Calculated properties

[r2SCAN+rVV10] Ra5Nb4O15 (P-3m1): bulk modulus K = 120 GPa
[r²SCAN] RuIr3O8 (Immm): bulk modulus K = 289 GPa
[r²SCAN] hexagonal Ba₃Rh(CN)₃ (P6₃/m, No. 176): bulk modulus K = 52 GPa
[r2SCAN+rVV10] La3Re2O9 (P-1): bulk modulus K = 150 GPa